crystal & symmetry & case & theory & average Be–O bond length over 3 bonds to the defect Be [Å] \\
\hline
α-Al2O3 & R-3c & Be on Al's site, charge +1, C1 but nearly C3 symmetry & RPBE at r2SCAN's lattice & 1.589 \\
baddeleyite-type hafnium(IV) oxide & - & beryllium-for-hafnium substitution, charge -2, C1 symmetry & HSE06 at r2SCAN's lattice & 1.551 \\
beta-gallium sesquioxide & - & beryllium-for-gallium substitution next to a chlorine-for-oxygen substitution, charge 0, at a 4-fold site of Ga and a 3-fold site of O, Cs symmetry & HSE06 at r2SCAN's lattice & 1.606 \\